bulk fcc Cu without defects, stretched perpendicular to the (221̄) plane at 0 K, zero lateral and shear strain, smallest unit cell, which cannot slip, positive values tensile by PBEsol => normal stress under 30% tensile strain 23.7 GPa, normal stress under 33% tensile strain 23.1 GPa